Simulation summary

Within PBEsol, Mn migration by the vacancy mechanism in Ag (space group Fm-3m) (path: the lowest for long-range travel, on Ag's site, paired with a vacancy of Ag) (remark: a rival form or path lies close; this method missed its lab check) is found to have a pressure derivative of the migration barrier, dE_m/dP of 3.1 Å3, a biaxial strain sensitivity of the activation energy for migration, (111) plane, tension positive, signed minimum over orientations of -33 meV/%, a rate of change of the diffusion barrier with equibiaxial tensile strain in the (111) plane, highest value over orientations of -18 meV/%, a lowest (signed) strain coefficient of the migration energy among orientations, under uniaxial tension along [100] of -55 meV/% and a maximum strain derivative of the migration barrier over orientations, uniaxial stress along [100] (tensile strain positive) of 22 meV/%.
Within r2SCAN, the scandium–vacancy pair moving on the gallium sublattice in AsGa (path: the lowest for long-range travel, charge -3) (remark: a rival form or path lies close; this method missed its lab check) is found to have a pressure derivative of the migration barrier, dE_m/dP of -0.4 Å3, a biaxial strain sensitivity of the activation energy for migration, (001) plane, tension positive, signed minimum over orientations of -40 meV/%, a rate of change of the diffusion barrier with equibiaxial tensile strain in the (001) plane, highest value over orientations of 68 meV/%, a lowest (signed) strain coefficient of the migration energy among orientations, under uniaxial tension along [110] of -28 meV/% and a maximum strain derivative of the migration barrier over orientations, uniaxial stress along [110] (tensile strain positive) of 66 meV/%.
Within HSE06, interstitial iron diffusion in monoclinic O2Zr (path: the lowest for long-range travel along one line, charge +3) (remark: a change of spin could lower the barrier; a rival form or path lies close; not checked against measurements) is found to have a pressure derivative of the migration barrier, dE_m/dP of 6.7 Å3.
Within r2SCAN, interstitial indium diffusion in theta-Al2O3 (path: the lowest for long-range travel along one line, charge +1) (remark: a rival form or path lies close; not checked against measurements) is found to have a pressure derivative of the migration barrier, dE_m/dP of -5.6 Å3, a ∂Em/∂ε_biax in the (001) plane, tensile strain positive of 6 meV/% and a slope of the hopping barrier versus tensile strain for uniaxial loading along [100] of 21 meV/%.